Calculated properties

Calculations on the (001) surface of SnO (space group P4/nmm) (litharge structure, 19.1 Å slab, relaxed in the 1×1 cell, cut between atomic planes 2.48 Å apart, with Sn outermost on both sides) with r²SCAN+rVV10 (remark: may be a surface state) yield a depth of the highest filled level below the vacuum level of 4.33 eV.